First-principles data

HSE06@PBE gives CdSnO3 (space group C2/m, No. 12) a theoretical band gap of 2.07 eV. Measurements on CdSnO3 (perovskite) find a band gap of 3.0 eV.

DFT-PBEsol predicts that a neutral Zr vacancy in ZrN (space group P63/mmc) (36-atom cell) has a mean outward shift of the defect site's first shell of neighbours of 0.104 Å and a largest shift of a host atom of 0.106 Å.